First-principles data

| formula | symmetry | case | method | remark | result |
|---|---|---|---|---|---|
| Sr₂Li₂MgO₂Se₂ | I4/mmm | - | DFT (r2SCAN) | - | formation enthalpy -2.30 eV atom⁻¹ |
| K2H2S | C2/c | - | SCAN+rVV10 | doubtful | harmonic mean of the directional hole effective masses 3.323 mₑ |
| 2H-WTe2 | P63/mmc | +1.6% uniaxial strain along [0001] | DFT-LDA | - | elastic strain energy 0.869 meV/atom; uniaxial stress (tension positive) 0.688 GPa |
| In4P2NSb | Pmm2 | - | hybrid DFT (HSE06) | - | formation enthalpy -0.07 eV atom⁻¹ |
| Li₂AlIrO₄ | P2/m | ε_biax = +2% in the (100) plane, all other strains zero | DFT (PBEsol) | - | theoretical bandgap 1.47 eV |
| Nb4GaSi | I422 | - | DFT (PBEsol) | - | lowest optical phonon frequency at Γ (imaginary shown as negative) 127.5 cm⁻¹ |
| Sr₂AuSi | Amm2 | - | rev-vdW-DF2 | - | electronic density of states near the Fermi level (within about 0.2 eV) 0.591 states/eV per atom; average Fermi velocity 3.552 10⁵ m/s |
| LiGaSn₂O₆ | R3 | - | SevenNet-0+D3(BJ) (machine-learned potential) | - | single-crystal elastic constant C44 70.55 GPa; Poisson's ratio (Voigt–Reuss–Hill average) 0.286; longitudinal wave speed cL in a polycrystal 6.232 km s⁻¹; vt (polycrystal) 3.412 km s⁻¹; θD from the mean sound velocity 507.8 K |
| beta-tungsten diphosphide | - | ε_biax = +2% in the (100) plane, all other strains zero | DFT (PBEsol) | - | lowest optical phonon frequency at Γ (imaginary shown as negative) 153.8 cm⁻¹ |
| In2S2Se | I41md | - | DFT (r2SCAN) | - | ⟨ε∞⟩ 4.655; directionally averaged long-wavelength refractive index 2.158; birefringence (ne − no) -0.056 |
| Ag₃SbO₄ | P4̄3n | under uniaxial strain of -2% in the [110] direction | DFT (r2SCAN) | - | D_calc 6.875 g/cm3; avg. NN distance rNN 2.064 angstrom; min. Sb–1NN distance 1.895 angstrom; distance from antimony to the furthest atom in its first coordination sphere 1.900 angstrom; mean ε_trans 0.907 % |
| InAuSb₂ | P4̄m2 | - | hybrid DFT (HSE06) | - | lowest optical phonon frequency at Γ (imaginary shown as negative) 17.98 cm⁻¹ |